We ran r2SCAN on the Tm-Ni-Sn compound TmNiSn (Pnma, orthorhombic) (remark: 4f levels left out) and found that its calculated energy band gap is 0.00 eV. We ran HSE06 on Ca₂(CN₂)F₂ (P2₁/m, monoclinic) and found that its ΔHf is -2.22 eV atom⁻¹. When VH₂BO₅ (P1, triclinic) is calculated with r2SCAN, the mass density is 2.55 g/cm^3 and the atomization energy per atom is 5.29 eV atom⁻¹. We ran r²SCAN+rVV10 on Ge₃Ir₂Te₃ (R3̄, rhombohedral) and found that its net magnetic moment μ is 0.00 μB/atom.